Computed values

1. BaInAlTe4 (P4/nbm): DD-r2SCANH with spin-orbit coupling DD-r²SCANH direct–fundamental gap difference Eg,dir − Eg 0.15 eV
2. Ta₃PrO₉ (No. 11), (102̄)-oriented surface: r²SCAN (remark: 4f levels left out) ionization energy 6.93 eV
3. Sn₂AuRh (No. 164): r2SCAN+rVV10 V/N 20.4 A^3/atom
4. Al₁₈Ga₆Co₃F (No. 1), spin polarization neglected: r²SCAN V/N 15.7 A^3/atom
5. GeIrTe (No. 61): r²SCAN V/N 19.9 A^3/atom
6. GaDy₃O₆ (No. 36): HSE (remark: 4f levels left out) computed E_gap 5.32 eV
7. Ca₄Sr₂N₃Cl₃ (No. 164), (101̄3)-oriented surface: r²SCAN γ_surf 0.59 J/m²
8. MoGaO₃ (No. 15), neutral molybdenum-site vacancy (VMo): r2SCAN+U change in total cell magnetization due to one vacancy 2 μ_B